## Ti3PdC2 in P63/mmc
r2SCAN results
nearest-neighbour bond length d(Ti–C): 2.08 Å
nearest-neighbour bond length d(Ti–Pd): 2.75 Å

## Ba4SbAsCl2 in P2/m
r2SCAN+rVV10 results
nearest-neighbour bond length d(Ba–As): 3.25 Å
nearest-neighbour bond length d(Ba–Cl): 3.35 Å
nearest-neighbour bond length d(Ba–Sb): 3.35 Å

## MnSiON in Pca21
r2SCAN results
nearest-neighbour bond length d(Si–O): 1.68 Å
nearest-neighbour bond length d(Si–N): 1.76 Å
nearest-neighbour bond length d(Mn–N): 2.04 Å

## Ca2Ir3Al in P63/mmc
r2SCAN results
nearest-neighbour bond length d(Ir–Al): 2.61 Å
nearest-neighbour Ca–Ca distance: 2.91 Å

## CsNa2CrH6 in Pnnm
r2SCAN results
nearest-neighbour bond length d(Cr–H): 1.72 Å
nearest-neighbour bond length d(Na–H): 2.16 Å
nearest-neighbour bond length d(Cs–H): 3.22 Å

## AcPtH2 in R-3m
r2SCAN results
nearest-neighbour bond length d(Pt–H): 1.65 Å
nearest-neighbour bond length d(Ac–H): 2.65 Å

## Y3Ag3SnS8 in R-3m
r2SCAN results
nearest-neighbour bond length d(Sn–S): 2.59 Å
nearest-neighbour bond length d(Y–S): 2.71 Å
nearest-neighbour bond length d(Ag–S): 2.77 Å

## Tl2CdBr3Cl in Immm
r2SCAN+rVV10 results
nearest-neighbour bond length d(Cd–Cl): 2.57 Å
nearest-neighbour bond length d(Cd–Br): 2.69 Å
nearest-neighbour bond length d(Tl–Br): 3.17 Å

## SrCu6Sn6 in Immm
r2SCAN results
nearest-neighbour bond length d(Cu–Sn): 2.76 Å
nearest-neighbour Sn–Sn distance: 2.87 Å
nearest-neighbour bond length d(Sr–Sn): 3.08 Å

## BaRhGe in P21/c
r2SCAN results
nearest-neighbour bond length d(Rh–Ge): 2.36 Å
nearest-neighbour bond length d(Ba–Rh): 3.13 Å

## Rb2BaPa2S7 in I4/mmm
r2SCAN+rVV10 results
nearest-neighbour bond length d(Pa–S): 2.48 Å
nearest-neighbour bond length d(Rb–S): 3.31 Å
nearest-neighbour bond length d(Ba–S): 3.52 Å

## SrCaCr(PO4)2 in P-1
r2SCAN+U results
nearest-neighbour bond length d(P–O): 1.51 Å
nearest-neighbour bond length d(Cr–O): 1.99 Å
nearest-neighbour bond length d(Ca–O): 2.33 Å
nearest-neighbour bond length d(Sr–O): 2.50 Å

## Sc2NiCuGa4 in Amm2
r2SCAN results
nearest-neighbour bond length d(Ni–Ga): 2.44 Å
nearest-neighbour bond length d(Cu–Ga): 2.47 Å
nearest-neighbour bond length d(Sc–Ni): 2.69 Å
nearest-neighbour bond length d(Sc–Cu): 2.72 Å

## NbPt12Ga3 in P4/mmm
r2SCAN results
nearest-neighbour bond length d(Pt–Ga): 2.69 Å
nearest-neighbour bond length d(Nb–Pt): 2.76 Å
nearest-neighbour Pt–Pt distance: 2.76 Å

## Bi2NiRuO6 in P21/c
r2SCAN+U results
nearest-neighbour bond length d(Ru–O): 1.95 Å
nearest-neighbour bond length d(Ni–O): 2.06 Å
nearest-neighbour bond length d(Bi–O): 2.26 Å

## Ag2InSnSe4 in Pmn21
r2SCAN+rVV10 results
nearest-neighbour bond length d(In–Se): 2.59 Å
nearest-neighbour bond length d(Ag–Se): 2.64 Å
nearest-neighbour bond length d(Sn–Se): 2.64 Å